Simulation summary

Q: What does DFT (r2SCAN) give for Ba4La2Ti3Nb2O18 (space group R-3m)?
A: The m* of holes parallel to the (001) plane is 2.8 mₑ.

Q: What does r2SCAN+rVV10 give for the cobalt indium telluride CoIn2Te4 (space group No. 121)?
A: The m* of holes parallel to the (001) plane is 1.2 mₑ and the hole eff. mass (c direction) is 0.80 mₑ.

Task: estimate the DFT (r2SCAN) result for KBS3 (space group No. 14).
Answer: hole effective mass at 6° from the a axis 1.4 mₑ, b-axis hole effective mass 1.6 mₑ and hole effective mass m_h* at 6° from the (001) normal 3.3 mₑ

Task: estimate the DFT (r2SCAN) result for the barium calcium cobalt nitride BaCa4Co2N4 (space group No. 130).
Answer: m* of holes parallel to the (001) plane 22 mₑ